hydrogenated amorphous silicon carbonitride (SiCN:H) with 39% H (modelled as Si36N22C28H54), reaction Si-H + HCl → Si-Cl + H2 of one molecule with one Si-H bond, at one 1.49 Å bond picked as typical, with the attacked Si bonded to 1 H, 2 N and 1 C, and the leaving H to 1 Si by PBE0-D3(BJ) on r²SCAN+rVV10 geometries (remark: the glass is a bond-switching model) => theoretical HOMO–LUMO gap at Γ of the initial molecule-free cell 5.67 eV, theoretical cell bandgap at the Γ point with the molecule adjacent, prior to reaction 5.66 eV, theoretical Γ-point band gap of the cell at the transition state 4.66 eV, theoretical Γ-point band gap of the product supercell 5.66 eV
monoclinic zirconium dioxide, S_O–V_O pair, in the lowest form on its migration path by PBEsol (remark: a rival form or path lies close; not checked against measurements) => lowest principal value of the elastic dipole tensor for q = +2, EF = E_VBM (positive = expansive) 5.6 eV, elastic dipole P_mid (intermediate eigenvalue, positive for outward expansion of the crystal), charge +2, EF = VBM 9.8 eV, P1 in the +2 charge state for EF = Ev (elastic dipole principal values ordered P1 ≥ P2 ≥ P3, positive for dilatation of the crystal) 14.3 eV
zinc-blende GaP [F-43m], interstitial Ga, in its lowest form at each charge by HSE06 (remark: not checked against measurements) => (+1/+2) charge transition level above the VBM 0.55 eV, shift per unit pressure of the (+2/+1) defect level measured from the valence band edge, ET − EV -20 meV/GPa, pressure coefficient of EC − ε(+2/+1) 0 meV/GPa
otherwise H-terminated 4H-SiC(0001), reaction C2H5* → H* + C2H4(g) (β-hydride elimination; the group's β H atom goes to the Si atom that bore the alkyl) at two neighbouring top atoms (Si-C2H5 and Si-H), 0.98 nm² cell by r²SCAN+rVV10 => Bader charge of reacting Si (TS) 2.78 e, Bader charge of reacting H (TS) -0.59 e
pristine NiSi(010) in the Pnma setting with b as the smallest lattice parameter, surface Ni atom (bonded to 4 Si, and to N of the adsorbate; 0.4 Å above the adsorbate-free surface's top heavy atom) beside reacted N2O (split into N2 (on Ni) and O (on Si)), coverage 0.89 per nm² by r²SCAN+rVV10 (remark: the thin slab distorts; the surface is metastable, as it has a lower form; other products may be lower) => shortest Ni–Si bond 2.26 Å, maximum Ni–Si bond length 2.41 Å, interatomic distance of the Ni-N bond (substrate to adsorbate) 1.85 Å
layered hexagonal (held flat) AlN with Y on 16.7% of the cation sites, clamped to the wurtzite phase's (0001) plane at 0% biaxial strain, one quasi-random Al40Y8N48 cell by r²SCAN+rVV10 => ECN of Al 3.4, mean bond distance of Al to its bonded neighbours 1.838 Å, ECN of Y 4.4, mean bond distance of Y to its bonded neighbours 2.169 Å, ECN of N 3.1, mean bond distance of N to its bonded neighbours 1.853 Å
amorphous SiO2 surface bearing 4.1 OH per square nanometre, etch step (*O)SiF3 + HF(g) + HF(g) → *OH + HF(g) + SiF4(g) (HF breaking the last Si-O back bond, with a second HF as the proton's relay; once the site has reacted with 2 HF), at a site where one Si atom starts bonded to F at 1.56, F at 1.57, F at 1.57, O at 1.60 Å, 1.45 nm² cell by transition-state theory on r²SCAN+rVV10 (remark: this method missed its lab check on barriers; a higher saddle may lie on the way; one patch of a glass that a learned potential made; one site of one small amorphous model; the products lie above the transition state; the surface is metastable, as it has a lower form) => common logarithm of the elementary-step rate constant in s⁻¹ at 25 °C, referenced to the adsorbed state -2.5, common logarithm of the elementary-step rate constant in s⁻¹ at 250 °C, referenced to the adsorbed state 3.2, common logarithm of the elementary-step rate constant in s⁻¹ at 600 °C, referenced to the adsorbed state 6.2
3C-SiC (F-43m) with In on 6.25% of the Si sites (3.0×10²¹ cm⁻³), periodic array of neutral dopants, at the undoped r2SCAN lattice, no spin-orbit coupling by TASK on r²SCAN geometries (remark: not checked against measurements) => hole–dopant scattering potential (rms matrix element × cell volume) for states 1.02 Å⁻¹ apart and 0.17 eV from the band edge 79 eV Å³
beta-Si3N4 [P63/m], C on N's site next to C on Si's site, charge -3, on the N site with 3 Si at 1.73 to 1.74 Å, atom: C with 1 C at 1.37 Å and 2 Si at 1.81 to 1.82 Å, part of the defect by r²SCAN ΔSCF (remark: such values missed their lab check) => C 1s core-level shift with respect to C_Si in the 0 charge state -8.24 eV, initial-state term of ΔEB(C 1s) (reference: C on the Si site, defect charge 0) -7.90 eV, final-state component of the C 1s CLS (vs. C_Si with q = 0) -0.34 eV
OH-terminated α-Al2O3(0001) with 15.3 bridging OH nm⁻², band of the skeletal bend at C bonded to three C (2 modes per cell) at the reacting site after the step O-H* + Hf(MeCp)2Me(OMe) → O-Hf(MeCp)2(OMe)* + CH4, 1.4 nm² cell by PBEsol (remark: such values missed their lab check in r2SCAN+rVV10; the product may have lower forms) => harmonic freq. (intensity-weighted avg.) 638 1/cm
gas-phase dissociation MoCl5(SMe2)⁻ → MoCl4(SMe2)⁻ + Cl by ωB97M-V//ωB97X-D3(BJ) (remark: not checked against measurements; far from the other functionals) => ΔE_diss(0 K) 2.80 eV
Si at the Σ7 (21-30)[0001] symmetric tilt grain boundary in hcp Ru, 1.64 solute atoms per nm² by RPBE (remark: the same calculation in r2SCAN missed its lab check) => impurity segregation energy at its preferred segregation site, relative to its preferred site in bulk ruthenium (negative if bound) -1.31 eV
clean AlN(11-20) slab, neutral Ge atom on Al's site, 1.07 nm² cell by r²SCAN+rVV10 (remark: its k-points omit Γ, so the gap may be too wide; the reference has a trapped carrier, so it depends on that one's depth) => highest occupied level of the slab (with Ge in the fifth atomic layer, relative to vacuum) -3.26 eV, lowest unoccupied level of the slab (with Ge in the fifth atomic layer, relative to vacuum) -2.53 eV
NH_ad → H_ad + N_ad on RhSi(011) (MnP-type, Si-terminated, axes b < a < c) by r²SCAN+rVV10//rev-vdW-DF2 (remark: the same calculation in rev-vdW-DF2 missed its lab check) => activation energy from the adsorbed reactant 1.73 eV
single Zr_Si defect 4.5 Å beneath the Si-terminated CoSi2(111) surface by r²SCAN+rVV10 on rescaled rev-vdW-DF2 geometries (remark: the same calculation in rev-vdW-DF2 missed its lab check on pure metals; the thin clean slab is slightly more stable with its upper planes slid) => formation energy of substitutional Zr on the Si site (referenced to the elemental solids) 0.72 eV, energy of the impurity at this site relative to the same kind of site 6.1 Å deep (negative means more stable here) -0.03 eV
Pt11Zr9 [#87], r2SCAN structure by HSE06 + Boltzmann transport with a constant mean free path (remark: not checked against measurements) => Δρ⊥/ρ0 (orbital, averaged over three axes, Bλ = 100 T·nm) 4.4 %, Δρ⊥/ρ0 (orbital, averaged over three axes, Bλ = 1000 T·nm) 110 %, three-axis-averaged longitudinal orbital magnetoresistance at Bλ = 100 T·nm 2.0 %, three-axis-averaged longitudinal orbital magnetoresistance at Bλ = 1000 T·nm 28 %
Cu5Lu [#216], r2SCAN structure by HSE06 + Boltzmann transport with a constant mean free path (remark: not checked against measurements) => Δρ⊥/ρ0 (orbital, averaged over three axes, Bλ = 100 T·nm) 3.5 %, Δρ⊥/ρ0 (orbital, averaged over three axes, Bλ = 1000 T·nm) 64 %, three-axis-averaged longitudinal orbital magnetoresistance at Bλ = 100 T·nm 1.6 %, three-axis-averaged longitudinal orbital magnetoresistance at Bλ = 1000 T·nm 29 %
neutral Ar atom interacting with a neutral Ge atom in vacuum, lowest electronic state found, classical scattering by the repulsive part of the potential, by centre-of-mass energy by scalar-relativistic r²SCAN (remark: not checked against measurements) => σMT(E = 100 eV) 3.73 Å², σMT(E = 300 eV) 2.12 Å², σMT(E = 1000 eV) 1.06 Å², σMT(E = 3000 eV) 0.514 Å²
breaking of the Ge-H bond by aqueous HF2⁻ in germanium modeled as the cluster GeH(GeH3)(OH)-H, 3 further explicit waters, etchant at 1 mol/L, direct path with no adduct by LC-ωPBE-D3(BJ)/SMD//B3LYP-D4 (remark: this method missed its lab check; the change with temperature is unreliable; ωB97M-V's barriers for Ge and SiGe are far above those from measured etch rates) => log10 of the Eyring rate constant per bond (s⁻¹) at 80 °C and 1 M etchant -7.3
gaseous CuCp(NMe3)⁻, doublet, in loosely held pieces, anion of: (cyclopentadienyl)(trimethylamine)copper by ωB97X-D3(BJ) (remark: the ion is at best metastable) => ZPE 5.524 eV
low-density a-InGaZnO4 model with ρ = 5.24 g·cm⁻³, O atom (bonded to 2 Ga and 1 Zn; 3.92 Å from the defect) at interstitial H (charge -1; as H on metal; nearest metals Zn at 1.7 Å, Zn at 1.8 Å, Zn at 3.5 Å, Ga at 3.6 Å and In at 3.7 Å) by LAK on r²SCAN geometries (remark: such values missed their lab check; a learned potential made the glass; usually not the lowest form at this charge; includes a lasting rearrangement of the glass) => electric quadrupole coupling constant C_Q of the O-17 nucleus 3.74 MHz
atomic O on the Si-terminated C54-TiSi2(111) surface, axes a < b < c, the most weakly bound atom of an adsorbed layer of 10.3 O atoms/nm² (7 per cell), with the others left on the surface, most stable site by rev-vdW-DF2 (remark: the clean surface is partly reconstructed; metastable, as a structure with one of the layer's atoms under the surface lies lower) => Δr_max of the host atoms (due to all O in the cell) 1.12 Å, substrate deformation energy per supercell caused by all its O atoms 3.60 eV
the gas-phase reaction SiH2(NEt2)2 → SiH3(NEt2) + EtN=CHMe by transition-state theory on r²SCAN-D4//PBE0-D3(BJ) (remark: not checked against measurements) => log10 k_uni (s⁻¹) in the high-pressure limit at 200 °C -18.0, log10 k_uni (s⁻¹) in the high-pressure limit at 300 °C -12.6, log10 k_uni (s⁻¹) in the high-pressure limit at 400 °C -8.7
TiN (100), bare, reaction Ru(EtCp)(dmpd) → C14H19Ru* + H* (by C-H scission, on the surface's metal atoms; Ru(EtCp)(dmpd) = (2,4-dimethylpentadienyl)(ethylcyclopentadienyl)ruthenium), 1.16 nm² cell by RPBE//r²SCAN+rVV10 (remark: not checked against measurements) => reaction energy with the products still adsorbed, referenced to the separated reactants 1.63 eV